Computed values

* tetragonal dimolybdenum nitride (I4_1/amd), (001)-plane biaxial strain: -0.5%: PBEsol DOS within ~0.2 eV of EF 0.671 states/eV per atom, energy relative to the unstrained structure 1.095 meV per atom, mean in-plane stress σ∥ (positive = tensile) -2.915 GPa
* HfSiC2 (P63mc): PW91 computed Eg 1.06 eV
* hexagonal Ni12Gd2As4P3 (P-6): PBE+U lattice parameter a 9.241 Å, c-axis lattice parameter 3.793 Å
* monoclinic zinc silicon nitride (P2_1/c), external pressure of 5 GPa: PBEsol enthalpy difference with respect to the R3m structure -196.9 meV per atom